When a free-standing 2D crystal of Mo1 Re1 S2 Te2 (Cm, monoclinic) (1L) is calculated with r2SCAN+rVV10 (remark: doubtful), the work function is 4.1 eV.